DFT results

With r2SCAN+rVV10, we obtain for perovskite SrHfO3 with 1 Bi and 1 Na both substituting for Sr per 8 formula units (stress-free P1 structure, lowest-energy arrangement identified) (remark: not checked against measurements; functionals give different space groups) an effective coordination number (ECoN) of Bi of 5.4, a maximum Bi displacement from the ideal position of 0.38 Å, a mean Na–X distance (X = bonded atom) of 2.597 Å, a shortest bond distance involving sodium of 2.391 Å, an effective coordination number (ECoN) of Na of 5.7 and a maximum Na displacement from the ideal position of 0.13 Å.